According to r2SCAN+U, LiFe3O5 (C2/m) has a volume of 10.3 Å³ per atom.
According to DFT-PBE, RbTe (P-62m) has a volume of 49.1 Å³ per atom.
According to r2SCAN+U, Fe5CaO8 (I-4m2) has a volume of 11.6 Å³ per atom.
At the DFT-r2SCAN level, KPt4SbTe3 (C2/m) shows a volume of 28.9 Å³ per atom.